Simulation summary

We ran one-shot HSE06 on r2SCAN+rVV10 orbitals and geometries on an m-Hf<sub>0.5</sub>Zr<sub>0.5</sub>O<sub>2</sub> (111) slab in vacuum (P21/c, 5 cation layers) (alternating Hf/Zr layers, coverage of 4 H<sub>2</sub>O per 49 Å² surface cell on each side) (remark: not checked against measurements; sensitive to the arrangement of H; the k-mesh can miss a band edge) and found that its EA (bulk band edge, higher-vacuum-level surface) is 1.70 eV and its electron affinity χ of the lower-E<sub>vac</sub> face, referenced to the bulk conduction band minimum is 1.58 eV. When a slab model of the cubic ZrO<sub>2</sub> (111) surface (Fm-3m, free-standing, 8 cation layers) (pristine surface, fixed symmetry) is calculated with one-shot HSE06 on r2SCAN+rVV10 orbitals and geometries (remark: not checked against measurements; keeps its phase only while its symmetry is held; the k-mesh can miss a band edge), the electron affinity from the bulk CBM, averaged over both surfaces is 2.80 eV. We ran r2SCAN+rVV10 on a free-standing (100) film of 6 cation layers cut from monoclinic (P21/c) HfO2 (with 1 H2O taken up on each face per 27 Å² cell) (remark: not checked against measurements; sensitive to the arrangement of H; the k-mesh can miss a band edge) and found that its electron affinity from the bulk CBM, averaged over both surfaces is 2.38 eV. When an unsupported monoclinic θ-Al<sub>2</sub>O<sub>3</sub>(100) film (C2/m, 6 cation layers) (orientation given in the axes of a 11.8 × 2.9 × 5.6 Å cell, both faces clean) is calculated with one-shot HSE06 on r2SCAN+rVV10 orbitals and geometries (remark: not checked against measurements; the k-mesh can miss a band edge), the electron affinity from the bulk CBM, averaged over both surfaces is 1.31 eV. We ran one-shot HSE06 on r2SCAN+rVV10 orbitals and geometries on the 5-cation-layer free-standing (110) slab of α-PbO<sub>2</sub>-structured SnO<sub>2</sub> (Pbcn) (orientation given in the axes of a 4.7 × 5.7 × 5.2 Å cell, both faces clean) (remark: not checked against measurements; a one-shot gap may be too wide; the k-mesh can miss a band edge) and found that its electron affinity from the bulk CBM, averaged over both surfaces is 5.60 eV. When a freestanding (100)-oriented film of rocksalt ZnO (Fm-3m, 12 cation layers thick) (clean surface) is calculated with r2SCAN+rVV10 (remark: not checked against measurements; the k-mesh can miss a band edge), the electron affinity from the bulk CBM, averaged over both surfaces is 3.75 eV. We ran r2SCAN+rVV10 on free-standing TiO<sub>2</sub> in the rutile structure (P42/mnm, (100) slab, thickness = 6 cation layers) (2×2 cell, with 1 × (O replaced by 2 F) on each face per 54 Å² cell) (remark: not checked against measurements; the k-mesh can miss a band edge) and found that its EA (bulk band edge, higher-vacuum-level surface) is 5.68 eV and its electron affinity χ of the lower-E<sub>vac</sub> face, referenced to the bulk conduction band minimum is 5.64 eV. We ran one-shot HSE06 on r2SCAN+rVV10 orbitals and geometries on a free-standing (110) film of 3 cation layers cut from cubic (fluorite, Fm-3m) CeO2 (bare) (remark: not checked against measurements; one-shot gaps come out too wide in this compound; the k-mesh can miss a band edge) and found that its E<sub>vac</sub> − E<sub>CBM</sub> averaged over both faces is 1.47 eV and its calculated bandgap (counting any surface states) is 3.8 eV. When a freestanding (100)-oriented film of rocksalt AlN (Fm-3m, 12 cation layers thick) (clean surface) is calculated with r2SCAN+rVV10 (remark: not checked against measurements; the k-mesh can miss a band edge), the electron affinity from the bulk CBM, averaged over both surfaces is -0.71 eV.